First-principles data

Compound, Case, Functional, Remark, Highest zone-center phonon frequency [cm-1]
WS2, two-dimensional (2D) nanosheet, rev-vdW-DF2, without LO-TO splitting, 432